Calculated properties

crystal, theory, remark, hopping barrier along the step's foot [eV], "barrier for descending the step by a hop, from its upper edge [eV]", "barrier for descending the step by exchange, from its upper edge [eV]"
a single Sn adatom at an A step (with a square microfacet) of Zn(0001), RPBE, the same calculation in r2SCAN+rVV10 missed its lab check on barriers, 0.250, 0.083, 0.000
a single Zr adatom at a close-packed step of Nb(110), PBEsol, the same calculation in r2SCAN+rVV10 missed its lab check on barriers, 0.296, 1.361, 0.535